First-principles data

formula & symmetry & system & functional & remark & result \\
\hline
the reaction Co(CO)3(NO)(g) + Al(CH3)3(g) → CoAl(s) + HCN(g) + 4 CO(g) + 2 H2(g) + CH4(g) & - & - & RPBE//rev-vdW-DF2 & this method missed its lab check, putting depositions too far uphill & electronic energy of reaction 2.12 eV; Gibbs free energy of reaction at 200 °C and 1 bar partial pressure of each gas -1.94 eV; Gibbs free energy of reaction at 300 °C and 1 bar partial pressure of each gas -2.67 eV; Gibbs free energy of reaction at 400 °C and 1 bar partial pressure of each gas -3.39 eV \\
the gas-phase reaction [ZnEtCl]2 → 2 ZnEtCl & - & - & a collision-limit estimate on ωB97M(2)//PBE0-D3(BJ) & not checked against measurements & log10 of the upper-bound first-order rate constant (s⁻¹) in the high-pressure limit at 200 °C 10.6; log10 of the upper-bound first-order rate constant (s⁻¹) in the high-pressure limit at 300 °C 12.0; log10 of the upper-bound first-order rate constant (s⁻¹) in the high-pressure limit at 400 °C 12.9 \\
amorphous InZnO_x (In/Zn = 1/3) & - & Zn atom (bonded to 4 O; 3.62 Å from the defect) at an O vacancy (charge +2; the missing O was bonded to 3 In and 1 Zn; nearest metals Zn at 1.7 Å, In at 2.6 Å, In at 2.7 Å, In at 2.8 Å and Zn at 3.2 Å) & LAK on r2SCAN geometries & such values missed their lab check; a learned potential made the glass; includes a lasting rearrangement of the glass & ⁶⁷Zn quadrupole coupling constant (C_Q) 17.5 MHz \\
isolated neutral Mg–Zr atom pair & - & lowest-energy spin-unrestricted solution found & scalar-relativistic CCSD(T) & unlike r2SCAN's & N_α − N_β at R = 1 Å 0.00; N_α − N_β at R = 1.4 Å 0.00; N_α − N_β at R = 1.5 Å 0.00; N_α − N_β at R = 1.8 Å 0.00 \\
Si & - & Mn_Si, charge -1, spin 2, about Cs symmetry, nucleus: Si with 4 Si at 2.32 to 2.36 Å, 3.92 Å from the atom with the most spin, mean of 2 alike & PBEsol on HSE06 geometries & may be spin-contaminated; the isotropic part lacks core polarization & isotropic ²⁹Si hyperfine parameter A_iso -5.76 MHz; silicon-29 dipolar hyperfine coupling constant (A∥ − A_iso)/2 -0.56 MHz \\
bare TiN(100) & - & reaction Ru(EtCp)2 → C14H17Ru* + H* (by C-H scission, on the surface's metal atoms; Ru(EtCp)2 = bis(ethylcyclopentadienyl)ruthenium) at a full inhibitor layer of bis(dimethylamino)dimethylsilane (bound by SiMe2(NMe2)2 → SiC4H12N* + C2H6N*; 1.1 per nm²), less one molecule per cell,, 1.78 nm² cell & optB88-vdW//r2SCAN+rVV10 & not checked against measurements & energy of the adsorbed products relative to the separated reactants -1.33 eV \\
reaction CCHO* + O* → CCO* + OH* on the Mo(111) surface & - & - & rev-vdW-DF2 & not checked against measurements & energy change of the surface reaction, each species adsorbed on its own 0.35 eV \\
HCO* → CO* + H* on Ru(0001) & - & - & r2SCAN+rVV10//rev-vdW-DF2 & not checked against measurements & energy change of the surface reaction, each species adsorbed on its own -1.10 eV \\
sapphire (Al₂O₃) & - & Oᵢ, total magnetic moment 1 μB for q = -1 and 0 μB for q = -2 & HSE06 hybrid DFT & one charge is never the lowest (negative U) & configuration-coordinate difference ΔQ between the q = -1 and q = -2 equilibrium geometries 3.46 amu^½ Å; ΔR_max between charge states -1 and -2 0.36 Å \\
4H-SiC & - & Zn_C, site 2b, first coordination shell 4 × Si, average site–Si distance 1.88 Å & DD-RSH-CAM & - & photoluminescence linewidth at 300 K for recombination of a valence-band hole with the defect in charge state 0 0.38 eV \\
rutile SnO2 & P42/mnm & Al on Sn's site, in its lowest form at each charge & DD-r2SCAN & not checked against measurements & V_rel (q = 0) -6.4 Å^3 \\
otherwise H-terminated Si₀.₅Ge₀.₅(001)-(2×1), coherently strained to Si (−2.0% strain) & - & reaction SiHCl3(g) → SiHCl2* + Cl* (dissociative adsorption) at the two atoms of one dimer (bare Ge and bare Ge), periodic surface cell, 2.36 nm² & rev-vdW-DF2//r2SCAN+rVV10 & not checked against measurements; one random arrangement of the alloy & pre-reaction adsorption energy, negative when bound -0.42 eV; energy of reaction, from isolated reactants to product -1.34 eV \\